| Compound | System | Method | Remark | Result |
|---|---|---|---|---|
| HF-assisted Si-O hydrolysis step in aqueous etching of SiO2 (modeled by the Si(OH)3-OSiH3 cluster) | 3 additional explicit H₂O, etchant at 1 mol L⁻¹, associative reaction path | r2SCAN-D4/SMD//B3LYP-D4 | this method missed its lab check | Gibbs energy of the reactant complex relative to the separated reactants (25 °C) 14.1 kJ/mol; Gibbs energy of the first transition state relative to the separated reactants (Si-O forms, 25 °C) 58.5 kJ/mol; Gibbs energy of the first intermediate relative to the separated reactants (adduct, 25 °C) 53.9 kJ/mol; Gibbs energy of the second intermediate relative to the separated reactants (adduct, 25 °C) 72.7 kJ/mol; Gibbs energy of the third intermediate relative to the separated reactants (adduct, 25 °C) 75.7 kJ/mol; Gibbs energy of the product complex relative to the separated reactants (25 °C) 28.0 kJ/mol |
| the gas-phase dissociative ionization e⁻ + MgClI → MgI + Cl⁺ + 2 e⁻ | - | r2SCAN-D4//ωB97X-D3(BJ) | not checked against measurements | thermochemical threshold energy at 0 K 17.68 eV |